Computed values

[transition-state theory on optB88-vdW//r2SCAN+rVV10] a-HfO₂ (6.7 OH/nm²), reaction O-[C4H12NSi]* + Hf(OiPr)4 → O-Hf(OiPr)3* + [C4H12NSi]OiPr (Hf(OiPr)4 = tetraisopropoxohafnium) at a full inhibitor layer of bis(dimethylamino)dimethylsilane (bound by SiMe2(NMe2)2 + H* → SiC4H12N* + C2H7N; 1.7 per nm²), less one molecule per cell,, surface cell area 1.19 nm², p = 10 Pa (remark: not checked against measurements; crowded by its periodic images; one patch of a glass that a learned potential made; with estimated vibrations): log10 of net reaction events per site per second at 150 °C, disregarding competing reactions = -6.3, log10 of net reaction events per site per second at 250 °C, disregarding competing reactions = -2.7, log10 of net reaction events per site per second at 350 °C, disregarding competing reactions = -2.9
[transition-state theory on HSE06-D3(BJ)//r2SCAN+rVV10] amorphous SiO2 with 4.1 OH per nm², reaction O-H* + CoCp(CO)2 → O-Co(CO)2* + CpH (CoCp(CO)2 = dicarbonyl(cyclopentadienyl)cobalt) at a full inhibitor layer of bis(dimethylamino)dimethylsilane (bound by SiMe2(NMe2)2 + H* → SiC4H12N* + C2H7N; 2.1 per nm²), 1.45 nm² cell, gas at 10 Pa (remark: not checked against measurements; one patch of a glass that a learned potential made; the slab has a lower form; with estimated vibrations): log10 of net reaction events per site per second at 150 °C, disregarding competing reactions = -22.1, log10 of net reaction events per site per second at 250 °C, disregarding competing reactions = -18.0, log10 of net reaction events per site per second at 350 °C, disregarding competing reactions = -15.1
[transition-state theory on r2SCAN+rVV10] clean (100) surface of TiN, reaction [C4H11O3Si]* + Mo(CO)6 → [C4H11O3Si]Mo(CO)5* + CO at a full inhibitor layer of butyltrihydroxysilane (bound by Si(nBu)(OH)3 → SiC4H11O3* + ½ H2; 5.6 per nm²), surface cell area 1.78 nm², p = 10 Pa (remark: not checked against measurements; from a constrained structure, not a true saddle; the final products' energy is unknown; with estimated vibrations): log10 of net reaction events per site per second at 150 °C, disregarding competing reactions = -75.1, log10 of net reaction events per site per second at 250 °C, disregarding competing reactions = -61.1, log10 of net reaction events per site per second at 350 °C, disregarding competing reactions = -51.6
[transition-state theory on r2SCAN+rVV10] bare W(110), reaction Hf(OtBu)4 → Hf(OtBu)3* + OtBu* (Hf(OtBu)4 = tetrakis(tert-butoxo)hafnium) at a full inhibitor layer of butanethiol (bound by BuSH → C4H9S* + ½ H2; 6.1 per nm²), less one molecule per cell,, 1.48 nm² cell, gas at 10 Pa (remark: not checked against measurements; a surface atom is drawn up, over an unknown barrier; from a constrained structure, not a true saddle; the final products' energy is unknown; the reference layer relaxed to a lower form; with estimated vibrations): log10 of net reaction events per site per second at 150 °C, disregarding competing reactions = -73.1, log10 of net reaction events per site per second at 250 °C, disregarding competing reactions = -60.5, log10 of net reaction events per site per second at 350 °C, disregarding competing reactions = -51.9
[transition-state theory on r2SCAN+rVV10] bare (111) face of copper, reaction [C6H6N]* + TiBr4 → Br* + [C6H6N]TiBr3 at a full inhibitor layer of aniline (bound by aniline → C6H6N* + ½ H2; 5.4 per nm²), less one molecule per cell,, surface cell area 1.48 nm², p = 10 Pa (remark: not checked against measurements; a lower path may exist; from a constrained structure, not a true saddle; the top may be a constrained point on the way into the layer; with estimated vibrations): log10 of net reaction events per site per second at 250 °C, disregarding competing reactions = -9.6, log10 of net reaction events per site per second at 400 °C, disregarding competing reactions = -7.5, log10 of net reaction events per site per second at 550 °C, disregarding competing reactions = -6.2
[transition-state theory on rev-vdW-DF2//r2SCAN+rVV10] bare (0001) face of ruthenium, reaction CCTBA → C12H9Co2O6* + H* (by C-H scission; CCTBA = dicobalt hexacarbonyl tert-butylacetylene) at a full inhibitor layer of butanethiol (bound by BuSH → C4H9S* + ½ H2; 5.7 per nm²), surface cell area 1.57 nm², p = 10 Pa (remark: not checked against measurements; a surface atom is drawn up, over an unknown barrier; from a constrained structure, not a true saddle; the final products' energy is unknown; with estimated vibrations): log10 of net reaction events per site per second at 150 °C, disregarding competing reactions = -75.6, log10 of net reaction events per site per second at 250 °C, disregarding competing reactions = -62.3, log10 of net reaction events per site per second at 350 °C, disregarding competing reactions = -53.2